At the PBEsol level, monoclinic Ba2Zn2Sn (C2/c) shows an elastic Debye temperature of 164.9 K.